Within PBEsol, a neutral Li vacancy defect (VLi) (6-fold site) in rhombohedral NaLi$_{4}$NBr$_{2}$ (space group R-3m) (32-site supercell, all Δμ = 0 relative to the elemental phases) is found to have a formation energy of 1.32 eV.
Within HSE06, the (110) surface plane of orthorhombic BaCaZnAs$_{2}$ (space group Cmc2$_{1}$) (8.4 Å thick) is found to have a calculated smallest direct gap of 1.728 eV.
Within r2SCAN, tetragonal Mg$_{2}$AgGeTe$_{4}$ (space group I-42m) is found to have a lattice constant a of 6.513 Å and a lattice constant c of 12.57 Å.
The (110) surface plane of tetragonal Co$_{4}$Pt$_{4}$Ni (space group I4/mmm) (11.2 Å thick) was studied in vdW-DF-C09, where its calculated band gap equals 0.00 eV.
cubic RhInBi (space group F-43m) was studied in HSE12, where its calculated band gap equals 0.00 eV.
The (111) surface plane of cubic Y$_{2}$FeGa$_{6}$ (space group Fm-3m) (19.8 Å thick) was studied in PBEsol, where its work function equals 4.22 eV.
Within HSE06, Ti4GeN3 (space group P63/mmc) is found to have a bulk modulus of 234 GPa.
Within r2SCAN, the (100) surface of In4GaP3As2 (space group Imm2) (4.1 Å film) is found to have an electron affinity of 3.58 eV.
Within HSE06, vanadium incorporated on the Mn sublattice in monoclinic Y$_{2}$ZnMnO$_{6}$ (space group C2/m) (on 1 of 4 sublattice sites) is found to have a lattice constant a of 9.361 Å, a lattice constant b of 5.336 Å, a lattice constant c of 5.357 Å, a mean distance from the doped site to its 6 nearest neighbours of 1.912 Å and a change in volume per atom of 0.731 %.
Neutral antisite Rh on the Mn sublattice (RhMn) in tetragonal TiMnRh$_{2}$ (space group P4/mmm) (32-site supercell, all Δμ = 0 relative to the elemental phases) was studied in r2SCAN, where its formation energy equals 1.66 eV.
A neutral O vacancy defect (VO) (site 5 of 5) in monoclinic Lu$_{2}$Si$_{2}$O$_{7}$ (space group P2$_{1}$/m) (44-site supercell, all Δμ = 0 relative to the elemental phases) was studied in SevenNet-0 (machine-learned potential), where its formation energy equals 6.32 eV.
The (100) surface plane of monoclinic Ti$_{2}$TaAl$_{9}$ (space group C2/m) (20.5 Å thick) was studied in optB88-vdW, where its work function equals 4.29 eV.
The (10-10) surface plane of hexagonal Y$_{3}$Ag$_{3}$Si$_{2}$Ge (space group P-62m) (12.1 Å thick) was studied in HSE06, where its work function equals 2.74 eV.
Within HSE06, the (100) surface plane of tetragonal SrCaGe (space group P4/nmm) (22.0 Å thick) is found to have an ionization energy of 2.97 eV.
Measurements on LiInSe2 (Pna21) find a band gap of 2.85 eV. Within HSE06, LiInSe2 (space group I41/amd) is found to have a calculated widest gap near the Fermi level of 1.150 eV and a calculated gap between filled and empty levels of 1.150 eV.
The (100) surface plane of monoclinic Ag$_{3}$Al (space group C2/m) (4.0 Å thick) was studied in PBEsol, where its calculated band gap equals 0.00 eV.